r²SCAN run on K2B4O5(OH)4·H2O [P-1, #2] finished: density = 2.14 g/cm³, energy above competing phases = -1 meV/atom, cohesive energy = 5.09 eV/atom